Computed values

AgGaMgSe3 in #8, missing Ag atom, under the most favorable growth conditions for the defect by r2SCAN+rVV10 with HSE06 band edges (remark: further charges may be stable) → formation energy with Fermi level at valence band top (charge +1) 1.23 eV, formation energy with Fermi level at valence band top (charge 0) 0.63 eV, formation energy with Fermi level at valence band top (charge -1) 0.84 eV
As8Ga7In in #216, Sn on the In site, under the most favorable growth conditions for the defect by r2SCAN with HSE06 band edges (remark: further charges may be stable) → formation energy with Fermi level at valence band top (charge +1) -0.66 eV, formation energy with Fermi level at valence band top (charge 0) 0.39 eV